Simulation summary

We ran GGA-PBEsol on C2 Si1 Ti1 [R3m] (+2% biaxial strain in the (0001) plane, other dimensions held) and found that its direction-averaged hole mass mh (harmonic mean) is 1.381 m_e, its elastic strain energy is 12.61 meV atom⁻¹ and its average in-plane stress (tensile positive) is 8.439 GPa.

When SrLaFe2O6 [P4/mmm] (no spin) is calculated with r²SCAN, the density of states N(E) averaged over approximately EF ± 0.2 eV is 1.330 states/eV per atom.